DFT results

HSE06@PBE predicts that aluminium trichloride [C2/m, #12] ((001) plane strained biaxially by +1.2%) has a theoretical energy band gap of 6.60 eV.